Simulation summary

Crystal & Case & Method & Remark & E(+3/+2) − E_V, with E_V of amorphous InGaZnO₄ [eV] & E(+3/+1) − E_V, with E_V of amorphous InGaZnO₄ [eV] \\
\hline
near-interfacial B_i defect in an a-SiO₂/a-InGaZnO₄ stack & 0.6 Å into the amorphous SiO2 from interface 2, bonded to 3 O at charge +3, bonded to 3 O at charge +1 & HISS & one site in one model; one charge is only metastable; includes a wider rearrangement of the stack; the defect moves or rebonds away from this site; not converged with the cell's size; an unsure charge correction; the same calculation in HSE06 missed its lab check & 5.42 & 3.88 \\